First-principles data

According to HISS, Mo2 Nb1 Si4 V3 (Amm2) has a mean density of states in a window of roughly ±0.4 eV centred on E$_F$ of 0.414 states/eV per atom and a Nb$_2$MoSi$_2$–V$_2$MoSi$_2$ mixing energy (P4/mbm endmembers as reference) of 23.32 meV/atom.

According to TASK, In substituting for V in B2 VRu (Pm-3m) (12.5% In) has a mean density of states in a window of roughly ±0.4 eV centred on E$_F$ of 0.829 states/eV per atom, a spin polarization P close to the Fermi level of 74.11 %, a total spin magnetic moment of the cell of 6.607 Bohr magnetons and a max. atomic spin moment m$_s$ of 1.624 Bohr magnetons.

According to DFT (PBEsol), C1 Co1 Pd1 Y2 (P4/mmm) has a mean density of states in a window of roughly ±0.4 eV centred on E$_F$ of 0.489 states/eV per atom.

According to hybrid DFT (HSE06), hafnium diantimonide (P4/nmm) has a mean density of states in a window of roughly ±0.4 eV centred on E$_F$ of 0.275 states/eV per atom.

According to HSEsol, As1 La6 Sb2 Te3 (P-1) has a mean density of states in a window of roughly ±0.4 eV centred on E$_F$ of 0.348 states/eV per atom.

According to DFT (PBEsol), $\mathrm{Cd_{Pd}}$ (11-fold site) in Pd6 Si4 Zr1 (P-6m2) (site fraction 1/36) has a mean density of states in a window of roughly ±0.4 eV centred on E$_F$ of 0.389 states/eV per atom.

According to HSE12s, Ag1 In3 Ir1 Pt1 Y3 (P3) has a mean density of states in a window of roughly ±0.4 eV centred on E$_F$ of 0.453 states/eV per atom.

According to DFT (LDA), Al2 Mn1 Si1 (P6$_3$/mmc) has a mean density of states in a window of roughly ±0.4 eV centred on E$_F$ of 0.450 states/eV per atom.

At the vdW-DF-cx level, Au6 Ca1 Si2 (P4/mmm) shows a mean density of states in a window of roughly ±0.4 eV centred on E$_F$ of 0.297 states/eV per atom.

According to r2SCAN+rVV10, neutral $\mathrm{V_{Sr}}$ in Ge2 Ni1 Sr1 (R-3m) (calculated in a cell of 32 atoms) has a mean density of states in a window of roughly ±0.4 eV centred on E$_F$ of 0.388 states/eV per atom.

According to hybrid DFT (HSE06), neutral $\mathrm{Pt_{Mg}}$ in Al1 Cu1 Mg3 Pt1 Y3 (P3) (calculated in a cell of 27 atoms) has a mean density of states in a window of roughly ±0.4 eV centred on E$_F$ of 0.573 states/eV per atom.

At the DFT (PBEsol) level, $\mathrm{P_{Ge}}$ (site 3 of 7) in C1 Ge7 (Pm) (site fraction 1/28) shows a mean density of states in a window of roughly ±0.4 eV centred on E$_F$ of 0.153 states/eV per atom.

According to OFR2, neutral $\mathrm{Ir_{Ca}}$ in Ca1 Ir4 Si2 (P4$_2$/mnm) (calculated in a cell of 28 atoms) has a mean density of states in a window of roughly ±0.4 eV centred on E$_F$ of 0.709 states/eV per atom.

At the DFT (r2SCAN) level, Cr2 Pd3 Pt3 (Fmmm) shows a mean density of states in a window of roughly ±0.4 eV centred on E$_F$ of 1.159 states/eV per atom, a spin polarization P close to the Fermi level of 43.50 %, a Voigt–Reuss–Hill shear modulus of 78.55 GPa, a polycrystalline Young's modulus (Hill) of 207.8 GPa, a max. atomic spin moment m$_s$ of 3.279 Bohr magnetons and a CrPt$_3$–CrPd$_3$ mixing energy (Pm-3m endmembers as reference) of -14.85 meV/atom.

According to DFT (LDA), ZrCuIn (F-43m) has a mean density of states in a window of roughly ±0.4 eV centred on E$_F$ of 0.306 states/eV per atom.

According to DFT (r2SCAN), $\mathrm{Sn_{In}}$ in Zr$_2$InN MAX phase (site fraction 1/8) has a mean density of states in a window of roughly ±0.4 eV centred on E$_F$ of 0.389 states/eV per atom.

According to HSEsol, Hg substituting for Al (6-fold site) in Ca3Mg2Al7 (C2/m) (1 in 21) has a mean density of states in a window of roughly ±0.4 eV centred on E$_F$ of 0.356 states/eV per atom.

According to PBEsol+U, Pd3 Pt3 Zn1 (P6$_3$/m) has a mean density of states in a window of roughly ±0.4 eV centred on E$_F$ of 1.274 states/eV per atom.

At the DFT (PBEsol) level, neutral $\mathrm{V_{Sn}}$ in Ge2 La2 Sn1 (P4/mbm) (calculated in a cell of 30 atoms) shows a mean density of states in a window of roughly ±0.4 eV centred on E$_F$ of 0.460 states/eV per atom.

At the HISS level, $\mathrm{Pt_{Pd}}$ (site 2 of 5) in Hf1 In3 Pd12 (P4/mmm) (site fraction 1/24) shows a mean density of states in a window of roughly ±0.4 eV centred on E$_F$ of 0.319 states/eV per atom.

At the DFT (PBEsol) level, a neutral Ta vacancy (site 2 of 3) in Ta3Mo3C4 (P4mm) (40-atom cell) shows a mean density of states in a window of roughly ±0.4 eV centred on E$_F$ of 0.478 states/eV per atom.

According to DFT (r2SCAN), $\mathrm{Bi_{Se}}$ in Cu2 Hg1 Se2 Sn1 Te2 (C2) (site fraction 1/8) has a mean density of states in a window of roughly ±0.4 eV centred on E$_F$ of 0.193 states/eV per atom.

According to DFT (LDA), Ga substituting for Al in Y3ZnAl2 (P4/mmm) (1 in 8) has a mean density of states in a window of roughly ±0.4 eV centred on E$_F$ of 0.627 states/eV per atom.

According to DFT (PBEsol), neutral $\mathrm{V_{Mg}}$ (14-fold site) in Mg3 Pd4 Sb1 (R-3m) (calculated in a cell of 32 atoms) has a mean density of states in a window of roughly ±0.4 eV centred on E$_F$ of 0.364 states/eV per atom.